Simulation summary

| compound | symmetry | case | theory | result |
|---|---|---|---|---|
| dinickel silicide | #139 | (1 1 4) slab, no spin | r²SCAN | surface energy 1.7 J/m2 |
| NYZr3 | #221 | - | r²SCAN | formation energy -0.6 eV/atom |